With r2SCAN+rVV10, we obtain for an N atom (bonded to 2 C and Si, and to Al of the surface) of intact adsorbed SiMe3(NMe2) on clean α-Al₂O₃(0001) slab (coverage 0.73 per nm²) a bonded N–C distance of 1.49 Å, a bonded N–Si distance of 1.83 Å, a r(N_ads–Al_surf) of 1.99 Å and a height above the topmost non-hydrogen atom of the adsorbate-free surface of 2.3 Å. With r2SCAN+rVV10, we obtain for an N atom (bonded to 3 C, and to Mo of the surface) of intact adsorbed NMe3 on clean Mo(110) surface (coverage 0.89 per nm²) a bonded N–C distance of 1.48 Å, a r(N_ads–Mo_surf) of 2.40 Å and a height above the topmost non-hydrogen atom of the adsorbate-free surface of 2.5 Å. With r2SCAN+rVV10, we obtain for an N atom (in C10H24MoN3; bonded to C and Mo; accepting an H bond from O; one of 2 alike) of the adsorbed product of the step O-H* + Mo(NtBu)2(NMe2)2 → O-Mo(NtBu)2(NMe2)* + HNMe2 on α-cristobalite SiO2(101) with 4.9 single silanols per nm² (coverage 0.61 per nm²) (remark: the product may have lower forms) a bonded N–C distance of 1.45 Å, a bonded N–Mo distance of 1.78 Å, a H···A contact length of the accepted hydrogen bond (D = O) of 1.78 Å and a height above the topmost non-hydrogen atom of the adsorbate-free surface of 1.9 Å. With r2SCAN+rVV10, we obtain for an N atom (bonded to 2 C and Si; accepting an H bond from O) of intact adsorbed SiMe2(NMe2)2 on surface-hydroxylated m-HfO₂(1̄11) (2.3 OH_t and 2.3 OH_br per nm²) (coverage 0.76 per nm²) a bonded N–C distance of 1.46 Å, a bonded N–Si distance of 1.74 Å, a H···A contact length of the accepted hydrogen bond (D = O) of 2.07 Å and a height above the topmost non-hydrogen atom of the adsorbate-free surface of 1.8 Å. Calculations on an N atom (in C9H17HfN2; bonded to 2 C and Hf) of the adsorbed product of the step HfCp(NMe2)3 → Hf(C5H5)(NMe2)2* + NMe2* on bare Si(100) in the p(2×2) buckled-dimer reconstruction (coverage 0.85 per nm²) with r2SCAN+rVV10 (remark: the product may have lower forms) yield a bonded N–C distance of 1.45 Å, a bonded N–Hf distance of 2.02 Å and a height above the topmost non-hydrogen atom of the adsorbate-free surface of 2.9 Å. Calculations on an N atom (in C6H18N3Si; bonded to 2 C and Si; accepting an H bond from O; one of 3 alike) of reacted SiH(NMe2)3 (split into C6H18N3Si (on O) and H (on Ga)) on amorphous InGaZnO₄ with a surface OH density of 6.9 nm⁻² (coverage 0.86 per nm²) with r2SCAN+rVV10 (remark: one small patch, and a learned potential made the glass; the surface is metastable, as it has a lower form; other products may be lower) yield a bonded N–C distance of 1.46 Å, a bonded N–Si distance of 1.73 Å, a H···A contact length of the accepted hydrogen bond (D = O) of 2.22 Å and a height above the topmost non-hydrogen atom of the adsorbate-free surface of 0.9 Å. With r2SCAN+rVV10, we obtain for an N atom (in C4H12N2Ti; bonded to 2 C and Ti, and to Ru of the surface) of the adsorbed product of the step Ti(NMe2)3* → Ti(NMe2)2* + NMe2* (earlier: Ti(NMe2)4 dissociates at its bond to NMe2) on clean Ru(0001) surface (coverage 0.99 per nm²) (remark: the product may have lower forms) a bonded N–C distance of 1.46 Å, a bonded N–Ti distance of 2.04 Å, a r(N_ads–Ru_surf) of 2.17 Å and a height above the topmost non-hydrogen atom of the adsorbate-free surface of 2.3 Å. Calculations on an N atom (in C6H18HfN3; bonded to 2 C and Hf; one of 3 alike) of the adsorbed product of the step Si-H* + Hf(NMe2)4 → Si-Hf(NMe2)3* + HNMe2 on H-terminated 4H-SiC(0001) (one H per surface Si) (coverage 1.02 per nm²) with r2SCAN+rVV10 (remark: the product may have lower forms) yield a bonded N–C distance of 1.45 Å, a bonded N–Hf distance of 2.02 Å and a height above the topmost non-hydrogen atom of the adsorbate-free surface of 3.8 Å.